indium gallium aluminum antimonide In2GaAlSb4 (Cm) by r²SCAN → ρ_calc 5.265 g cm⁻³, average nearest-neighbor distance 2.708 Å, lattice parameter along the a axis 14.89 Å, lattice parameter b 4.489 Å, unit-cell parameter c 7.795 Å, angle between the a and c axes of the conventional cell 99.92 °
In2PCl (P-6m2) by LDA (remark: doubtful: it includes the strain energy of another functional's geometry) → ΔEf -0.19 eV atom⁻¹
lanthanum bismuth aluminum oxide LaBiAl2O6 (P4/mmm) by LDA → lattice parameter along the a axis 3.736 Å, unit-cell parameter c 7.461 Å, ρ_calc 7.938 g cm⁻³, average nearest-neighbor distance 2.019 Å
Sc5AlN6 (C2/m) by r²SCAN → directionally averaged hole effective mass (harmonic mean) 0.394 m0